Simulation summary

At the GGA-PBE level, a (100)-oriented Nb2W2Mo surface (C2/m) (19.7 Å thick film) shows an E_vac − E_F of 4.19 eV.
According to LDA, a (11-20)-oriented ordered Ta0.5Nb0.5N surface (P-6m2) (8.8 Å thick film) has an E_vac − E_F of 4.52 eV.
At the GGA-PBE level, a (001)-oriented anti-rutile Ti2N surface (6.0 Å thick film) shows an E_vac − E_F of 3.12 eV.
According to GGA-PBE, the (10-10) surface of fully lithiated graphite (LiC6) (11.2 Å thick film) has an E_vac − E_F of 5.49 eV.
According to LDA, the (001) surface of FeB-type LaSi (Pnma) (8.9 Å film) has an E_vac − E_F of 3.49 eV.
According to r²SCAN, a (110)-oriented B11 ZrAg surface (P4/nmm) (4.9 Å thick film) has an E_vac − E_F of 4.00 eV.
According to optB88-vdW, a (10-10)-oriented slab of PtSn (≈7 Å thick, Sn → In substitution at the outermost Sn sites) has an E_vac − E_F of 3.88 eV.
According to GGA-PBEsol, the (001) surface of VO2(R) (6.8 Å thick film) has an E_vac − E_F of 4.37 eV. Measurements on VO2 (P21/c) find a work function of 4.81 eV.
At the r²SCAN+rVV10 level, a (010)-oriented CrTiHfN3 surface (Imm2) (8.6 Å thick film) shows an E_vac − E_F of 2.86 eV.
According to GGA-PBEsol, a (10-10)-oriented Ta5NbN6 surface (P-62m) (13.5 Å thick film) has an E_vac − E_F of 4.67 eV.
At the GGA-PBEsol level, a (11-20)-oriented Au6Cu surface (R-3m) (5.8 Å thick film) shows an E_vac − E_F of 4.91 eV.
According to GGA-PBEsol, a (010)-oriented WMo2 surface (C2/m) (6.6 Å thick film) has an E_vac − E_F of 4.84 eV.
According to GGA-PBEsol, the (110) surface of B2 MgSc (Pm-3m) (12.6 Å film) has an E_vac − E_F of 3.84 eV.
According to GGA-PBE, the (10-10) surface of RhCo2 (P-3m1) (4.5 Å film) has an E_vac − E_F of 4.72 eV.
At the GGA-PBEsol level, a (010)-oriented CoNiSi2 surface (Pmc21) (11.5 Å thick film) shows an E_vac − E_F of 4.26 eV.
At the WC level, the (001) surface of rock-salt ScN (Fm-3m) (11.3 Å film) shows an E_vac − E_F of 3.55 eV.